Calculated properties

Formula; Space group; Case; Functional; Remark; Axial ⁹¹Zr hyperfine coupling b (A∥ = a + 2b) [MHz]
monoclinic ZrO2; P21/c; Sn on Zr's site, charge +1, spin 1/2, about C1 symmetry, nucleus: Zr with 7 O at 2.05 to 2.27 Å, 2.27 Å from the atom with the most spin; r²SCAN on HSE06 geometries; "the isotropic part lacks core polarization; in a test radical the isotropic part was over 25% off the all-electron value"; 0.51
ordered Hf0.5Zr0.5O2; Pc, no. 7; oxygen divacancy, polar orthorhombic phase, Hf and Zr in alternate (001) planes, charge -1, spin 1/2, on the O site with 2 Hf and 2 Zr at a mean 2.19 Å and the O site with 2 Hf and 2 Zr at a mean 2.19 Å, about C1 symmetry, nucleus: Zr with 5 O at 2.12 to 2.28 Å, with the most spin; r²SCAN on HSE06 geometries; "hardly checked against measurements for such a metal; this charge is never the stable one; the orbital term is left out, and may be large; the isotropic part lacks core polarization; in a test radical the isotropic part was over 25% off the all-electron value"; 8.91
zirconium silicate; I41/amd, no. 141; missing O atom, charge -1, spin 1/2, about Cs symmetry, nucleus: Zr with 7 O at 2.11 to 2.29 Å, 3.56 Å from the atom with the most spin; PBEsol on HSE06 geometries; "hardly checked against measurements for such a metal; the orbital term is left out, and may be large; the isotropic part lacks core polarization"; 2.47